{"formula": "Ta2W7", "sg": "P-1", "xc": "DFT (r2SCAN)", "bulk modulus [GPa]": 292}
{"formula": "HgMoSe2", "sg": "P-6m2", "xc": "r2SCAN+rVV10", "bulk modulus [GPa]": 43}
{"formula": "WO2", "sg": "P2_1/c", "xc": "r2SCAN+U", "bulk modulus [GPa]": 150}
{"formula": "B2SO6", "sg": "C2/m", "xc": "r2SCAN+rVV10", "bulk modulus [GPa]": 34}